With PBEsol on HSE06 geometries, we obtain for the S_N–Zr_Al center in AlN (charge +1, spin 1/2, about Cs symmetry, nucleus: Al with 4 N at 1.86 to 1.96 Å, 2.84 Å from the atom with the most spin) a quadrupole coupling eQVzz/h of ²⁷Al of -5.32 MHz and a net spin on the atom (in its Voronoi cell) of 0.021 electrons.